compound, symmetry, case, method, remark, result
the reaction Mo(C6H6)2(g) + 3 (CH3)3CNH2(g) → Mo(s) + 3 CH3CN(g) + 9 C2H4(g), -, -, r2SCAN+rVV10//rev-vdW-DF2, "this method missed its lab check, putting depositions too far uphill", "ΔG_rxn (400 °C, each gas at 1 bar) -0.03 eV"
θ-Al2O3, C2/m, "vacancy–H defect pair (V_Al–H_i), charge +1, spin 3/2, on the Al site with 4 O at a mean 1.77 Å, about Cs symmetry, nucleus: O with 3 Al at 1.80 to 1.94 Å, 3.0 Å from the atom with the most spin, mean of 2 alike", HSE, -, ¹⁷O A-tensor eigenvalue of smallest magnitude 12.1 MHz; ¹⁷O HFC principal value Aii (second largest in magnitude) 12.6 MHz; oxygen-17 hyperfine interaction tensor eigenvalue farthest from zero -66.8 MHz; core contribution to the ¹⁷O Fermi contact term 22.4 MHz
interstitial oxygen near the interface between SiO2 and Si(001), -, "0.4 Å into the Si from interface 1, bonded to 2 Si at charge +2, bonded to 2 Si at charge -2", r²SCAN, one site in one model; includes a wider rearrangement of the stack; the defect moves or rebonds away from this site; its depth differs with its charge; the same calculation in HSE06 missed its lab check, "disproportionation energy U_eff for 2 D^q → D^(q+1) + D^(q−1), q = +1 -2.37 eV"
the reaction AlHCl2* → AlHCl* + Cl* on Al-terminated Ni2Al3(10-11), -, -, rev-vdW-DF2, -, aluminum-chlorine distance in the activated complex (bond being broken) 3.14 Å; modulus of the imaginary harmonic frequency of the transition structure on a rigid slab 44 cm⁻¹; net QTAIM charge on the adsorbate in the transition state -1.50 e; ZPE correction to the forward barrier 0.00 eV
NbN, P-6m2, "vacancy-mediated migration of Pd, substitutional on the Nb site, paired with a Nb vacancy, chemical potentials limited by the elemental phases or spontaneous vacancy formation, competing compounds neglected", optB86b-vdW on r2SCAN geometries, the same calculation in r2SCAN missed its lab check; diffusion in real samples may be far faster, "activation energy of diffusion with equilibrium vacancies, Nb-rich 5.81 eV; activation energy of diffusion with equilibrium vacancies, N-rich 3.14 eV"
Bi_3 adsorbed on the (2×1) O/W(110) surface with 0.50 ML O in triply coordinated sites, -, "lowest total energy among the structures sampled, no cluster-surface reaction", GGA-PBEsol, the same calculation in r2SCAN+rVV10 missed its lab check, "energy gain per atom on clustering of isolated adatoms (positive if clustering is favourable) -0.03 eV; adatom detachment energy (one atom, final state an isolated adatom) -0.02 eV; energy released per atom on forming the adsorbed cluster from free gas-phase atoms (positive if exothermic) 3.32 eV"
Ga3AlP4, P-43m, "interstitial B atom, chemically ordered alloy", r2SCAN with HSE06 band edges, a lower state may be missing; a further charge may be stable, lowest stable defect charge state -1 e
"Si2H6* → SiH3SiH2* + H* on CoSi(100) (Co/Si-terminated) with 0.6 nm⁻² of preadsorbed 1,4-diisopropyl-1,4-diazabutadiene", -, "1.56 nm² cell, iPr-dad: 1,4-diisopropyl-1,4-diazabutadiene", RPBE//rev-vdW-DF2, the clean surface's value is doubtful; the clean surface's cell may differ in width, "transition-state destabilisation relative to the clean surface, both energies referenced to the gas (positive = less stable) 0.13 eV"
Zn4SeS3, P-43m, "Ge-on-Zn substitution, chemically ordered alloy", DD-RSH-CAM, -, ε(0/2+) − Ev 1.96 eV; Ec − ε(0/2+) 1.75 eV
isolated gallium adatom on an unsupported 2H-WSe2 monolayer, -, -, r2SCAN+rVV10, not checked against measurements, formation energy for q = 0 with μ_Ga = E(bulk Ga) 2.09 eV
the second transition state in the aqueous cleavage of the Ge-Ge bond of Ge(OGeH3)3-GeH3 (a cluster model of germanium under its native oxide) by HF, -, "3 further explicit waters, etchant at 1 mol/L, associative path; at this point: Ge-Ge breaks", B3LYP-D4/C-PCM, -, distance between the central Ge and the leaving Ge 3.401 Å; abs(ν_imag) 73 cm⁻¹
"bare CoSi2(111), ending in a Si-Co-Si trilayer", -, "ordered monolayer of the carboxylic acid C7H6O2 (R-COOH → RCOO* + ½ H2, R = phenyl), 3.28 molecules per square nanometre, with 2 in the computational cell", rev-vdW-DF2, this kind of calculation missed its lab check; such tilts were far too large, "average cant angle of the tails, measured from the surface normal 7 degrees"
shorted thin-film capacitor of wurtzite-structured Al0.86B0.14N(0001) with V-terminated VN(111) as top and bottom electrodes, -, "monodomain ordered-alloy slab of 8 cation planes, minority cations forming zigzag chains, NaCl-structure VN strained to be commensurate with the slab", r2SCAN+rVV10, not checked against measurements; an interface reacted; sensitive to spin, out-of-plane E-field in the film (negative if depolarizing) 1.6 MV/cm
beta-Si3N4, P63/m, "Pd on Si's site, charge -1, spin 3/2, about Cs symmetry, nucleus: N with 2 Si at 1.66 to 1.67 Å and 1 Pd at 2.01 Å, 2.01 Å from the atom with the most spin, mean of 2 alike", DD-PBE0 on HSE06 geometries, the ground state is unsure, a_iso(¹⁴N) 10.5 MHz; ¹⁴N dipolar HFCC A_dip (A∥ = A_iso + 2A_dip) 3.18 MHz; quadrupolar coupling constant CQ for nitrogen-14 -2.17 MHz; Voronoi spin population of the atom 0.251 electrons
clean TiN(100) surface, -, "one impact of a neutral 25 eV Ar atom, along the surface normal, projectile path 0.63 Å from N at the top and 1.49 Å from Ti 0.2 Å down from the top, 0 K slab, depths from the highest atom of the host, negative above it", r2SCAN molecular dynamics, "one trajectory, not a mean", instantaneous depth of the bombarding particle 41.2 fs into the trajectory -0.59 Å; instantaneous depth of the bombarding particle 77.6 fs into the trajectory -0.99 Å; instantaneous depth of the bombarding particle 99.6 fs into the trajectory -1.62 Å; instantaneous depth of the bombarding particle 118.6 fs into the trajectory -2.28 Å; instantaneous depth of the bombarding particle 149.9 fs into the trajectory -3.56 Å; instantaneous depth of the bombarding particle 164.5 fs into the trajectory -4.20 Å
amorphous SiO2 functionalized with Si-CH3 at 4.1 groups per nm², -, "etch step (*O)2Si(CH3)2 + HF(g) + H2O(g) → (*O)2SiF(CH3) + CH4(g) + H2O(g) (HF replacing CH3, with H2O as the proton's relay), Si site with initial bond lengths Si-O 1.64, 1.65 Å and Si-C 1.84, 1.85 Å, breaking the 1.85 Å bond, 1.45 nm² cell", rev-vdW-DF2//r2SCAN+rVV10, not checked against measurements; one patch of a glass that a learned potential made; one site of one small amorphous model, ΔE_ads of the co-adsorbed reactant pair (negative if favorable) -1.07 eV